Calculated properties

LAK run on YRh2Si2 (space group I4/mmm), r2SCAN structure finished: (ρ₀λ)_a, constant mean free path = 19.7 ×10⁻¹⁶ Ω m², resistivity–mean free path product for transport along c, constant-λ approximation = 11.4 ×10⁻¹⁶ Ω m², product of bulk resistivity and electron mean free path ρ0λ (constant λ, conductivity averaged over directions) = 15.8 ×10⁻¹⁶ Ω m²